Computed values

| crystal | symmetry | case | functional | remark | result |
|---|---|---|---|---|---|
| H/Si(001)-(2×1), H-covered everywhere but the reaction site | - | reaction SiH3Cl(g) → SiH2Cl* + H* (dissociative adsorption) at the two atoms of one dimer (bare Ge and bare Ge), periodic surface cell, 2.36 nm² | r²SCAN+rVV10 | - | Si-Ge distance at the transition state (a bond that the reaction forms) 2.63 Å; H-Ge distance at the transition state (a bond that the reaction forms) 1.66 Å; Si-H distance at the transition state (a bond that the reaction breaks) 1.76 Å; lower bound on the transition state's imaginary frequency 133 cm-1 |
| gas-phase dissociation ZnEt(OSiH3)⁺ → Zn(OSiH3)⁺ + C2H5 | - | - | ωB97M-V//ωB97X-D3(BJ) | not checked against measurements | dissociation energy at 0 K 2.27 eV |
| CH$_3$OH* + F* → CH$_3$O* + HF* on Mo(110) | - | - | r²SCAN+rVV10//rev-vdW-DF2 | the same calculation in rev-vdW-DF2 missed its lab check; a lower minimum lies just before the saddle | activation barrier from the separately adsorbed reactants 0.49 eV |
| the aqueous cleavage of the Ge-O bond of GeCl2(OH)-OGeH3 (a cluster model of GeO2) by HCl | - | 3 further explicit waters, etchant at 1 mol/L, its parts already together, associative path | ωB97M-V/SMD//B3LYP-D4 | this method missed its lab check | electronic energy of the reactant complex relative to the separated reactants -45.6 kJ/mol; electronic energy of the first transition state relative to the separated reactants (Ge-Cl forms) -37.2 kJ/mol; electronic energy of the first intermediate relative to the separated reactants (adduct) -38.3 kJ/mol; electronic energy of the second transition state relative to the separated reactants (H transfer) -22.3 kJ/mol; electronic energy of the second intermediate relative to the separated reactants (adduct) -31.7 kJ/mol; electronic energy of the third transition state relative to the separated reactants (Ge-O breaks) -18.6 kJ/mol |
| GaN | - | Sb dopant on a N site (SbN), charge 0, atom: Ga with 3 N at 1.94 Å and 1 Sb at 2.37 Å, 2.4 Å from the defect | r²SCAN | - | Bader charge of Ga (ground state) 1.32 e; change in the Bader charge of Ga (from the perfect crystal) -0.29 e |
| C$_2$H$_2$* on W(110) | - | - | rev-vdW-DF2 | - | shortest bond from adsorbate C to surface W 2.15 Å; C-H bond length within the adsorbate 1.10 Å; C-C bond length within the adsorbate 1.44 Å |
| sulfur–antimony neutral-atom pair in isolation | - | zero of energy at infinitely separated atoms, lowest electronic state obtained | scalar-relativistic CCSD(T) | not checked against measurements | interaction energy (0.9 Å apart) 205.7 eV; interaction energy (1 Å apart) 135.2 eV; interaction energy (1.1 Å apart) 90.80 eV; interaction energy (1.2 Å apart) 61.12 eV; interaction energy (1.3 Å apart) 40.39 eV; interaction energy (1.4 Å apart) 25.71 eV |
| parallel bilayer of H-WTe2 on H-MoTe2 in AbA BcB stacking | - | stacking listed bottom to top, anions in uppercase, layers strained to a common in-plane lattice constant | HSE06 on r²SCAN+rVV10 geometries | not checked against measurements | valence band maximum relative to the vacuum above (at K) -4.993 eV; share of the valence band maximum on layer 1 from the bottom 1 %; share of the valence band maximum on layer 2 from the bottom 99 %; conduction band minimum relative to the vacuum above (at K) -3.717 eV; share of the conduction band minimum on layer 1 from the bottom 100 %; share of the conduction band minimum on layer 2 from the bottom 0.00 % |
| near-interfacial V_O defect with one N atom added, a-SiO$_2$ on a-InGaZnO$_4$ | - | 1.3 Å from interface 1 on the amorphous InGaZnO$_4$ side | TASK | one site in one model; shallow levels aren't counted; the passivant doesn't stay bonded at the defect; includes a wider rearrangement of the stack | stable charge with the Fermi level at the VBM of amorphous InGaZnO4 4 e; stable charge with the Fermi level at the CBM of amorphous InGaZnO4 -1 e |
| gas-phase dissociative ionization e⁻ + ZrEtCl2 → ZrCl2⁺ + C2H5 + 2 e⁻ | - | - | CCSD(T)//ωB97X-D3(BJ) | not checked against measurements | thermochemical threshold energy at 0 K 10.29 eV |
| rhodium–tantalum neutral-atom pair in isolation | - | lowest-energy state found, zero impact parameter, as a function of c.m. collision energy | scalar-relativistic MP2 | not checked against measurements; lacks spin-orbit coupling, which matters here; far from CCSD(T), as second order isn't enough | distance of closest approach (at 1 eV) 1.612 Å; distance of closest approach (at 3 eV) 1.577 Å; distance of closest approach (at 10 eV) 1.492 Å; distance of closest approach (at 30 eV) 1.353 Å |
| gas-phase dissociation Rh(hfac)(CO)⁻ → Rh(CO)⁻ + hfac | - | hfac: hexafluoroacetylacetonato | ωB97M-V//ωB97X-D3(BJ) | not checked against measurements | dissociation energy at 0 K 4.99 eV |
| amorphous Al2O3 with 7.2 OH per nm² | - | reaction C6H5S* + H* → PhSH at a full inhibitor layer of benzenethiol (bound by PhSH + OH* → C6H5S* + H2O; 2.7 per nm²), 1.11 nm² cell | transition-state theory on rev-vdW-DF2//r²SCAN+rVV10 | r2SCAN+rVV10 missed its lab check on layers' densities and losses; one patch of a glass that a learned potential made; other bonds change too; the reference surface relaxed to a lower form; the slab has a lower form | Arrhenius activation energy of desorption of the gaseous product (250 °C) 0.61 eV; log10 of the rate constant of desorption of the gaseous product in s⁻¹ (250 °C) 11.5 |
| a-Si$_3$N$_4$ surface bearing 4.3 NH$_2$ groups and 4.3 NH groups per nm² | - | methanesulfonic acid adsorbed, simulation cell cross-section 1.16 nm² | r²SCAN+rVV10 | one patch of a glass that a learned potential made; the slab has a lower form | change in the cell's dipole moment on adsorption (positive if its positive end points outward) -0.83 e Å; zero-point correction to the adsorption energy 0.00 eV; harmonic entropy of adsorption (250 °C, 1 bar) -179 J/(mol K) |
| amorphous In$_2$O$_3$ (a-In$_2$O$_3$) | - | O atom (bonded to 3 In; 3.95 Å from the defect) at an O vacancy (charge +2; the missing O was bonded to 3 In; nearest metals In at 2.1 Å, In at 2.1 Å, In at 2.3 Å, In at 3.5 Å and In at 3.6 Å) | r²SCAN | not checked against measurements; a learned potential made the glass; includes a lasting rearrangement of the glass; without the cell's charged background, about 0.2 eV higher per unit of positive charge; with the core hole its sign may differ | initial-state O 1s binding-energy shift (relative to its element's mean in the defect-free film) -0.80 eV; initial-state O 1s binding-energy shift (relative to the same atom without the defect) -0.49 eV |
| zinc blende AlN co-doped with 16.7% Be and 16.7% Hf on the cation sites | - | stress-free, Al$_{32}$Be$_8$Hf$_8$N$_{48}$ SQS supercell, one configuration | LDA | not checked against measurements | lattice constant a 4.374 Å |
| Al(acac)(CH$_3$)$_2$ fragment (acac = acetylacetonate) on the Al/Ir-terminated IrAl(110) surface | - | acac: acetylacetonate | detailed balance with unit sticking on rev-vdW-DF2 | this method missed its lab check on binding energies; a bond is so stretched that an adsorbate may be little more than its pieces | log10 of the desorption rate constant in s⁻¹ (200 °C) 2.5; log10 of the desorption rate constant in s⁻¹ (300 °C) 5.9; log10 of the desorption rate constant in s⁻¹ (400 °C) 8.3 |
| amorphous organosilicate dielectric (SiCOH) averaging 0.67 methyl groups per silicon atom (simulated as Si$_{27}$C$_{18}$O$_{45}$H$_{54}$) | - | reaction Si-CH3 + CH3OH → Si-OCH3 + CH4 of one molecule with one Si-CH3 bond, transition structure for one typical scissile bond (originally 1.85 Å), attack at Si bearing 3 O and 1 C, leaving-group C attached to 3 H and 1 Si at 111°, 111° and 111° to the intact bond | r²SCAN+rVV10 | the glass is a bond-switching model | Bader charge of the attacked Si 3.18 e; Bader charge of the leaving C -0.59 e; Bader charge of the molecule's O -1.32 e; Bader charge of the transferred H 0.57 e |
| a single Co adatom on Cu(100) with Al in a quarter of its top layer | - | - | transition-state theory on r²SCAN+rVV10 | not checked against measurements; a lower route may have been missed; the added element's arrangement is assumed; the prefactor is assumed, and may be tenfold off | rate per path of exchange with a surface atom (25 °C) 0.00023 s⁻¹; rate per path of exchange with a surface atom (100 °C) 0.42 s⁻¹; rate per path of exchange with a surface atom (250 °C) 2200 s⁻¹; rate per path of exchange with a surface atom (400 °C) 260000 s⁻¹ |
| hexagonal SiC | #186 | Se on Si's site at the single Shockley stacking fault (3,1) on (0001), 4H structure, Zhdanov indices listed towards the silicon face, 0 charge state, its cubic site in the unfaulted crystal taken as zero | r²SCAN (VASP) | not checked against measurements; a lower structure may be missing | site energy (0.9 Å from the fault's middle towards the anion face, in cubic stacking) 0.136 eV; site energy (1.6 Å from the fault's middle towards the cation face, in hexagonal stacking) 0.152 eV; site energy (3.5 Å from the fault's middle towards the anion face, in cubic stacking) -0.007 eV; site energy (4.1 Å from the fault's middle towards the cation face, in hexagonal stacking) -0.070 eV; site energy (14.2 Å from the fault's middle towards the cation face, in hexagonal stacking) 0.274 eV |
| gas-phase reaction SiI(NMe2)3 → Si(NMe2)3 + I | - | - | a collision-limit estimate on CCSD(T)//PBE0-D3(BJ) | not checked against measurements | log10 of an upper bound on the high-pressure rate constant in s⁻¹ (200 °C) -20.8; log10 of an upper bound on the high-pressure rate constant in s⁻¹ (300 °C) -14.1; log10 of an upper bound on the high-pressure rate constant in s⁻¹ (400 °C) -9.5 |
| SiGe (space group F-43m) doped with 2.2×10²⁰ cm⁻³ Bi occupying 0.926% of the Si sublattice | - | periodically doped ordered alloy, neutral impurities, r2SCAN cell parameters from before doping, excluding SOC | TASK on r²SCAN geometries | not checked against measurements | band velocity relative to the undoped band's (corrected for the array's band folding, at the Fermi surface) 1; spectral weight kept by the unfolded band (at the Fermi surface) 83 %; share of the band on Bi (at the Fermi surface) 1.2 %; share of the band on the replaced atom before doping (at the Fermi surface) 0.4 % |
| clean Ru(0001) | - | C atom (bonded to 2 H, N and C; C-N 1.45 Å, C-C 1.53 Å) of intact adsorbed Hf(NEtMe)4, surface coverage 0.63 nm⁻² | RPBE ΔSCF on r²SCAN+rVV10 geometries | not checked against measurements; the hole is probably overscreened in this small cell; a charge-transfer final state, so the main line may lie higher | core-level C 1s binding-energy shift (relative to C bonded to 2 H, N and C in gaseous Hf(NEtMe)4, after adding the adsorbate-free surface's work function) 0.21 eV |
| splitting of a free CoH$_2$ molecule into neutral CoH and H fragments | - | - | r²SCAN-D4//ωB97X-D3(BJ) | not checked against measurements | bond dissociation energy at 0 K 2.26 eV |